C11H13CuN5O4 [P-1] by r2SCAN+rVV10 => elastic stiffness constant C24 -6.1 GPa, elastic stiffness constant C25 -3.0 GPa, elastic stiffness constant C26 2.0 GPa, elastic stiffness constant C34 -2.8 GPa, elastic stiffness constant C35 3.4 GPa, elastic stiffness constant C36 -2.9 GPa
Sr12Mn6O23 [P-1] by r2SCAN+U => elastic stiffness constant C24 6.7 GPa, elastic stiffness constant C25 -0.9 GPa, elastic stiffness constant C26 1.7 GPa, elastic stiffness constant C34 -0.5 GPa, elastic stiffness constant C35 -2.0 GPa, elastic stiffness constant C36 0.3 GPa
Co9FeO20 [P-1] by r2SCAN+U+rVV10 => elastic stiffness constant C45 -0.4 GPa, elastic stiffness constant C46 4.0 GPa, elastic stiffness constant C56 -0.2 GPa
MnPd6Cu2 [C2/m] by r2SCAN meta-GGA => elastic stiffness constant C11 244 GPa, elastic stiffness constant C12 150 GPa, elastic stiffness constant C13 110 GPa, elastic stiffness constant C22 210 GPa, elastic stiffness constant C23 145 GPa, elastic stiffness constant C33 255 GPa
Mg11Ir2 [I-43m] by r2SCAN meta-GGA => elastic stiffness constant C11 118 GPa, elastic stiffness constant C12 34.7 GPa, elastic stiffness constant C44 32.1 GPa
Ca3LaTi4O12 [Pm] by r2SCAN+U => elastic stiffness constant C46 -0.5 GPa
anti-CdCl2-type cesium oxide [R-3m] by r2SCAN+rVV10 => elastic stiffness constant C11 27.7 GPa, elastic stiffness constant C12 11.2 GPa, elastic stiffness constant C13 10.0 GPa, elastic stiffness constant C33 16.8 GPa, elastic stiffness constant C44 5.4 GPa, elastic stiffness constant C14 -1.0 GPa
MgInGa [Amm2] by r2SCAN meta-GGA => elastic stiffness constant C11 77.3 GPa, elastic stiffness constant C12 40.4 GPa, elastic stiffness constant C13 37.4 GPa, elastic stiffness constant C22 65.8 GPa, elastic stiffness constant C23 42.6 GPa, elastic stiffness constant C33 69.7 GPa
SrLaMnTiO6 [P1] by r2SCAN+U => elastic stiffness constant C45 -6.0 GPa, elastic stiffness constant C46 -4.6 GPa, elastic stiffness constant C56 -9.0 GPa
Sc6CP2S3 [C2/m] by r2SCAN meta-GGA => elastic stiffness constant C46 -6.8 GPa
AgCrOF4 [P-1] by r2SCAN+U => elastic stiffness constant C11 287 GPa, elastic stiffness constant C12 34.0 GPa, elastic stiffness constant C13 33.6 GPa, elastic stiffness constant C22 57.1 GPa, elastic stiffness constant C23 41.6 GPa, elastic stiffness constant C33 72.0 GPa
Ba3HfTa4O15 [Pc] by r2SCAN meta-GGA => elastic stiffness constant C11 291 GPa, elastic stiffness constant C12 103 GPa, elastic stiffness constant C13 105 GPa, elastic stiffness constant C22 316 GPa, elastic stiffness constant C23 88.4 GPa, elastic stiffness constant C33 272 GPa